Computed values

Ti₂VMo₂ (R-3m, #166) was studied in r2SCAN (remark: the magnetic order is undecided), where its largest atom-resolved magnetic moment equals 0.30 μ_B, its magnetization equals 0.09 T and its Fermi-level spin polarization magnitude equals 0.00 %.
Hf₂In₅ (P4/mbm, #127) was studied in r2SCAN, where its G-modulus equals 51 GPa and its modulus of elasticity in tension equals 128 GPa.
The (121) surface plane of MgBeSn₂P₄ (I-4, #82) was studied in r²SCAN+rVV10, where its surface energy σ equals 1.0 J/m2.
Within r²SCAN+rVV10, zinc orthosilicate (I-42d, #122) is found to have a ΔH_f of -2.3 eV atom⁻¹. As measured, Zn2SiO4 (willemite, R-3) has a formation enthalpy of -1636.5 kJ/mol (298 K).
Within r²SCAN+rVV10, the Cl interstitial (Clᵢ) in VTe₄ (P4/mcc, #124) is found to have a volume occupied by a single inserted Cl atom of 20.5 Å^3 and a change in the cell's net magnetic moment due to a single chlorine interstitial of 2.4 μ_B.
Within DD-r²SCANH with spin-orbit coupling, K8NaAg7Bi8Cl40 (C2) is found to have a calculated electronic band gap of 4.1 eV.
Within r²SCAN+U, CaVSi₂O₆ (C2/c, #15) is found to have a G-modulus of 65 GPa and a modulus of elasticity in tension of 164 GPa.
Within r²SCAN+D4, Ge₃Te₄ (R-3m, #166) is found to have a sliding energy barrier of 1.42 meV/Å².
Within r²SCAN+rVV10, a neutral Se vacancy in orthorhombic Sb2Se3 (Pnma) (Se-rich) is found to have a defect formation enthalpy ΔH_f of 1.7 eV.
Within r2SCAN, the Cl interstitial (Clᵢ) in RbAg₃Al₂ (Cmcm, #63) is found to have a binding energy of a single interstitial Cl atom of 1.77 eV, a volume occupied by a single inserted Cl atom of 33.6 Å^3 and a change in the cell's net magnetic moment due to a single chlorine interstitial of 0.00 μ_B.
NaNiAsO₄ (R-3, #148) was studied in r2SCAN, where its theoretical density equals 3.94 g cm⁻³, its decomposition energy (negative if stable) equals -10 meV/atom and its energy of cohesion equals 4.40 eV atom⁻¹.
Within r2SCAN, K2BeSe2 (Ibam) is found to have a volume of 27 Å^3/atom.
Cd on Y's site in orthorhombic YF3 (Pnma) was studied in the study of a defect (r²SCAN, along one configuration coordinate), where its FWHM of the defect emission band at 300 K equals 1.00 eV and its Huang–Rhys parameter S of the defect center equals 48.9.
Within r²SCAN+rVV10, the (10-11) surface plane of 27R-carborundum (R3m, #160) (remark: may be polar) is found to have a surface energy σ of 3.6 J/m2. In the lab, SiC (hexagonal, P63mc) shows a mean surface energy of 3 J/m².
Within the study of doping limits (r²SCAN+rVV10, against HSE06's band edges), LaBiOS2 (P4/nmm) is found to have an n-type Fermi-level limit below E_C of -0.46 eV and a p-type doping limit above the VBM of 0.69 eV.
Within r2SCAN, Rh₂ZnB (Cmcm, #63) is found to have a calculated electronic band gap of 0.0 eV.
The (01-1) surface of LiHf5Te10 (P-1) was studied in r²SCAN+rVV10, where its electron work function equals 4.0 eV.
K2NpO4 (I4/mmm) was studied in r2SCAN, where its volume equals 17 Å^3/atom.
A neutral Al vacancy in Ag4Al7 (C2/m) (Al-rich) was studied in r2SCAN, where its defect formation enthalpy ΔH_f equals 0.6 eV.
Within evGW0, Sr8Cr7TeO32 (P1) is found to have a calculated electronic band gap of 5.8 eV.
gittinsite (CaZrSi₂O₇) was studied in r²SCAN+rVV10, where its ΔH_f equals -3.4 eV atom⁻¹.
Na₂HgSiSe₄ (I-42m, #121) was studied in HSE06, where its calculated electronic band gap equals 2.2 eV.
Within r2SCAN, the (101) surface plane of Mg₁₆OTe₈S₇ (I-4, #82) (remark: may be polar) is found to have a surface energy σ of 0.7 J/m2.
The (001) surface plane of Sc₉As₅O₅ (P4/n, #85) was studied in RPBE, where its DFT-RPBE OH adsorption energy equals -1.73 eV.